A Ga atom (bonded to 5 O at 1.87 to 2.01 Å) in InGaZnO4 quenched into the amorphous state at 270 K ps⁻¹ (pristine, quenched model 8) was studied in r²SCAN (remark: such values missed their lab check; a learned potential made the glass), where its ⁷¹Ga C_Q equals 13.6 MHz and its asymmetry parameter η of the electric field gradient tensor equals 0.86.